Q: What does r2SCAN+U give for AgZn<sub>7</sub>Ni<sub>8</sub>O<sub>16</sub> [R-3m, #166] (remark: the magnetic order is undecided)?
A: The largest local moment is 1.69 μ_B, the μ<sub>0M</sub> is 0.11 T, the magnitude of the spin polarisation P at the Fermi energy is 100 % and the E(lowest non-FM order) − E(FM) is -3 meV per magnetic atom.

Task: estimate the HSE06 result for Bi14PdBr16 [P-1].
Answer: calculated E<sub>g</sub>^dir 1.55 eV and calculated band gap in the presence of spin-orbit coupling 1.13 eV

Task: estimate the r²SCAN result for the (100) surface of Zr2NbGe2 [P4/mbm].
Answer: workfunction 3.90 eV

Task: estimate the r2SCAN+U result for CaZn15V16O48 [P1].
Answer: G-modulus 47 GPa and elastic modulus (E) 129 GPa